DFT results

1. C5A3 (pentacalcium trialuminate): r2SCAN rms vibrational amplitude of calcium along a single axis at T = 0 K 0.049 Å, rms vibrational amplitude of aluminum along a single axis at T = 0 K 0.044 Å, rms vibrational amplitude of oxygen along a single axis at T = 0 K 0.057 Å